Simulation summary

Calculations on pyrite-type SnN$_{2}$ with r²SCAN yield an energy above hull of 358 meV/atom, a cohesive energy of 3.93 eV/atom, a density of 7.40 g/cm³ and a formation energy with spin-orbit coupling of 0.353 eV/atom.
Calculations on Y6Ge2TeSe3 [C2/m] with r2SCAN+rVV10 yield a permittivity at 633 nm (ε1) of 4.7 and a permittivity at 633 nm (ε2) of 8.6.